First-principles data

GGA-PBEsol gives C substituted for Si at the (211) twin boundary of C11b-type WSi$_{2}$ (one impurity atom per 0.85 nm²) (remark: not checked against measurements) an E$_{seg}$ at the most stable segregation site, relative to a substitutional site in bulk WSi$_{2}$ (negative if bound) of -1.88 eV.

r²SCAN gives Cl substituting for W at the tetragonal WSi$_{2}$(110)/Ti-terminated TiN(111) coincidence interface (solute substitution for W at a distance of 0.3 Å from the interface plane, one solute per 0.71 nm², 4:9 surface-cell coincidence, 0.2° rotation, strain on TiN 1.2% and 0.4%) (remark: not checked against measurements; an idealized interface, with no sites tried inside the TiN; the solute relaxes over 1 Å off that site) a segregation energy from substitutional solution in the WSi$_{2}$ bulk (negative when the solute is bound) of -2.59 eV.